Simulation summary

Pb3Sn3S2Se4 in P-3m1; rev-vdW-DF2 (remark: without LO-TO splitting); maximum zone-center phonon frequency (no LO-TO splitting) 216 cm-1
magnesium hexafluorotitanate (MgTiF6) in R-3, rhombohedral; r²SCAN (remark: doubtful: two programs disagree under PBEsol); V/N 13.2 A^3/atom
Au2GaSb in R-3m, rhombohedral; MS-B86bl; density of states within about 0.2 eV of the Fermi energy 0.429 states/eV per atom; Fermi velocity averaged over the Fermi surface 11.42 10⁵ m/s
V4CoZn in P4/mmm, tetragonal; LDA (remark: doubtful: it includes the strain energy of another functional's geometry); formation energy per atom -0.04 eV atom⁻¹